Computed values

With r2SCAN on HSE06 geometries, we obtain for interstitial O in α-Al2O3 (R-3c) (charge +2, spin 1, about C1 symmetry, nucleus: O with 4 Al at 1.83 to 2.04 Å, 4.7 Å from the atom with the most spin) (remark: a lower, rearranged state exists; the ground state is unsure) a quadrupole coupling eQVzz/h of ¹⁷O of 2.11 MHz and a net spin on the atom (in its Voronoi cell) of 0.046 electrons.

Calculations on a B–N defect pair (B_{Si}–N_{O}) in α-quartz SiO₂ (charge -1, spin 1/2, about C1 symmetry, nucleus: O with 1 B at 1.47 Å and 1 Si at 1.58 Å, 2.43 Å from the atom with the most spin) with r2SCAN on HSE06 geometries yield a quadrupole coupling eQVzz/h of ¹⁷O of -5.69 MHz and a net spin on the atom (in its Voronoi cell) of 0.025 electrons.